DFT results

oxygen vacancy (V_O) in the vicinity of the Si₄O₅N₂/Si(001) interface, z = 2.7 Å into a-Si₄O₅N₂ (z = 0 at interface 2), bonding neighbors: 2 Si / TASK (remark: one site in one model; one charge is only metastable; the same calculation in HSE06 missed its lab check) / transition level above valence band of Si (+1/0): -1.05 eV
H_i in the interfacial region of Si₃N₄ on Si(001), 0.5 Å into Si from interface 1, 1 N bond(s) at q = +1, 1 Si bond(s) at q = -1 / r²SCAN (remark: one site in one model; a metastable level in HSE06; the H stays a proton, with its electrons on the stack's own atoms; its depth differs with its charge; the same calculation in HSE06 missed its lab check) / transition level above valence band of Si (0/-1): 0.32 eV
O vacancy near the interface of HfO₂/SiO₂ on Si(110), 0.6 Å into the amorphous SiO2 from interface 2, the first interface of SiO2 with HfO2, at a site bonded to 2 Hf + 1 Si / TASK (remark: one site in one model; one charge is only metastable; not converged with the cell's size; the same calculation in HSE06 missed its lab check) / transition level above valence band of Si (+2/+1): 1.16 eV
oxygen vacancy (V_O) in the vicinity of the HfO₂/Si(001) interface, 1.0 Å into the amorphous HfO2 from interface 2, the lower (001) face of Si against HfO2, at a site bonded to 1 Hf + 1 Si / TASK (remark: one site in one model; one charge is only metastable; the same calculation in HSE06 missed its lab check) / transition level above valence band of Si (+1/0): -0.23 eV
SiO2 on Si(111) (model 2), Si dangling bond (backed by three Si, a centre of the Pb family) near the interface, 1.6 Å into the Si from interface 1 / HISS (remark: one site in one model; the same calculation in HSE06 failed its lab check) / transition level above valence band of Si (+1/0): 0.16 eV / transition level above valence band of Si (0/-1): 1.28 eV
O vacancy near the interface of Hf₀.₅Zr₀.₅O₂/SiO₂ on Si(001), 2.3 Å into the amorphous SiO2 from interface 3, the second interface of SiO2 with Hf0.5Zr0.5O2, at a site bonded to 2 Si / TASK (remark: one site in one model; one charge is only metastable; includes a wider rearrangement of the stack; not converged with the cell's size; the same calculation in HSE06 missed its lab check) / transition level above valence band of Si (+2/0): -0.68 eV
nitrogen vacancy (V_N) in the vicinity of the Si₂N₂O/Si(001) interface, 0.4 Å on the Si side of interface 2, site bonded to 3 Si atoms / HSE (remark: one site in one model; one charge is only metastable; the carrier is trapped on other atoms nearby; this method missed its lab check) / transition level above valence band of Si (+3/+2): -0.57 eV / transition level below conduction band of Si (+3/+2): 1.70 eV / transition level above valence band of amorphous Si2N2O (+3/+2): 1.21 eV / transition level below conduction band of amorphous Si2N2O (+3/+2): 3.80 eV / transition level above valence band of Si (+2/+1): -0.36 eV / transition level below conduction band of Si (+2/+1): 1.49 eV
a Si dangling bond (backed by two Si and one O) near the interface of ZrO2/SiO2 on Si(001), 0.6 Å into the Si from interface 1, the upper (001) face of Si against SiO2 / r²SCAN (remark: one site in one model; the same calculation in HSE06 failed its lab check) / transition level above valence band of Si (+1/0): 0.12 eV